First-principles data

Calculations on a film, in (11-20) orientation, of AlScN2 (film thickness ~8 Å, {110}-oriented with respect to the parent cubic axes, B in place of the outermost Al) with GGA-PBE yield an electron affinity of 2.98 eV.

With HSE06 hybrid DFT, we obtain for the (110) surface of HgTe (F-43m) (9.2 Å film) an electron affinity of 4.03 eV. When HgTe (F-43m) is measured, the electron affinity is 5.5 eV.

With GGA-PBE, we obtain for AlGa2Sb3(11-20) (P3m1) (film thickness 8.8 Å) an electron affinity of 3.95 eV.

Calculations on a film, in (11-20) orientation, of AlGaAs2 (film thickness ~10 Å, {110}-oriented with respect to the parent cubic axes, P in place of the outermost As) with PBEsol+D3 yield an electron affinity of 4.52 eV.